The point defect S_N in cubic trigermanium tetranitride (Ge3N4) [I-43d, #220] (1 out of 16) was studied in PBEsol, where its substitution energy equals 2.51 eV.
orthorhombic BiK3S4 [Cmc21, #36] was studied in PBE+D3 (remark: doubtful), where its formation enthalpy equals -0.87 eV/atom.
The (10-10) facet of trigonal TiZr2N3 [P-3m1, #164] (10.9-Å-thick slab) was studied in PET-MAD-S 1.6 (machine-learned potential), where its surface formation energy equals 2.70 J/m².
Within PBEsol, orthorhombic calcium zirconium sulfide (CaZrS3) [Pnma, #62] is found to have a calculated maximum gap around the Fermi energy of 0.421 eV and a calculated E_LUMO − E_HOMO of 0.421 eV.
Within LDA, a thin film exposing the (001) face of titanium(IV) carbide (TiC) (approximately 9 Å thick) is found to have a DOS near E_F (about ±0.2 eV) of 0.175 states/eV per atom.
Within PBE+D3, the point defect Ge_Ga (site 2 of 2) in trigonal Ga2In2SSe3 [P3m1, #156] (1 out of 8) (remark: doubtful: it includes the strain energy of another functional's geometry) is found to have a substitution energy of 1.34 eV.
Within PBE, the point defect In_Ge in trigonal germanium (Ge) [P-3m1, #164] (-2% biaxial strain in the (0001) plane, 1/36 doping) (remark: doubtful) is found to have a c lattice constant of 6.780 Å, an average distance from the impurity site to the 4 nearest atoms of 2.575 Å and a change in average atomic volume of 0.414 %.
The (11-20) surface of wurtzite CdTe [P63mc] (9.2 Å film) was studied in LDA (remark: doubtful: it includes the strain energy of another functional's geometry), where its surface formation energy equals 0.31 J/m².
Within PBEsol, the (001) surface of HfTiSi4 [P2/c] (8.4 Å film) is found to have a workfunction of 4.18 eV.
The (100) surface of CuBiOTe [P4/nmm] (4.1 Å film) was studied in PET-OMat-S (machine-learned potential), where its surface formation energy equals 0.25 J/m².
CrSiTe3 [R-3] was studied in PBE+D3(BJ) (remark: doubtful: the gap is so narrow that the bands may be inverted), where its hole effective mass m_h* harmonically averaged over directions equals 0.637 m0.
rhombohedral Pb2CdMg3O8 [R-3m, #166] was studied in MACE-MPA-0 (machine-learned potential), where its formation enthalpy equals -1.82 eV/atom.
Within HSE06, the (001) facet of orthorhombic AlSc2N3 [Cmcm, #63] (8.7-Å-thick slab) is found to have a calculated E_g^dir of 1.804 eV.
CdHgSSe [Pmm2] was studied in HSE06+D4, where its calculated maximum gap around the Fermi energy equals 0.900 eV and its calculated E_LUMO − E_HOMO equals 0.900 eV.
The (100) surface of MnCoB2 [Pmn21] (6.0 Å film) was studied in PBEsol, where its surface formation energy equals 3.36 J/m².
trigonal Cs3P2Br9 [P-3m1, #164] was studied in HSE06@PBE, where its calculated energy gap equals 2.35 eV.
As measured, bulk HfO2 (amorphous) has a band gap of 5.7 eV (electron energy loss spectroscopy). Within HSEsol, the (100) facet of ferroelectric orthorhombic hafnium(IV) oxide (7.8-Å-thick slab) (remark: doubtful: the cells may differ in a second way, such as a distortion that only some of them made, so their differences needn't come from the stated change) is found to have a calculated energy gap of 5.56 eV.
The (11-20) facet of hexagonal SiPb [P63mc, #186] (6.6-Å-thick slab) was studied in PBE (remark: doubtful), where its DOS near E_F (about ±0.2 eV) equals 0.450 states/eV per atom.
The (010) facet of monoclinic YLiO2 (6.1-Å-thick slab) was studied in PBE (remark: doubtful: it includes the strain energy of another functional's geometry), where its surface formation energy equals 1.32 J/m².
The (110) facet of tetragonal CoMnVSc [P4mm, #99] (8.3-Å-thick slab) was studied in PBE (remark: doubtful), where its DOS near E_F (about ±0.2 eV) equals 1.097 states/eV per atom.
The (0001) facet of rhombohedral Ni2Fe3 [R-3m, #166] (8.1-Å-thick slab) was studied in r2SCAN (remark: doubtful: it includes the strain energy of another functional's geometry), where its surface formation energy equals 2.32 J/m².
Within PBE, tetragonal Cd2TeSe [P-4m2, #115] is found to have a B_0 of 40 GPa.
Within LDA, the (11-20) facet of rhombohedral TaScC2 [R-3m, #166] (9.5-Å-thick slab) is found to have a DOS near E_F (about ±0.2 eV) of 0.304 states/eV per atom.
A sheet of Ga2TeSe [R3m] (3 layers) was studied in HSE06@PBE (remark: doubtful), where its valence band maximum below the vacuum level equals 4.82 eV.